Simulation summary

Al2MgGeN4 (space group I-42m)
functional: Boltzmann equation in the hybrid HSE06
relative coherence contribution to the lattice thermal conductivity at room temperature (BTE, HSE06): 0.24 %
max/min LTC anisotropy at room temperature (DFT-HSE06 + BTE): 1.04
κL along the lowest-κ direction at room temperature (HSE06, BTE): 90.46 W m-1 K-1
average fractional linewidth Γ/ω at room temperature from the HSE06 phonon BTE: 0.26 %
average lattice thermal conductivity at room temperature (HSE06): 92.9 W m-1 K-1

La2SrO4 (space group Pnma)
functional: HSE06
volume per atom: 16.8 Å³ per atom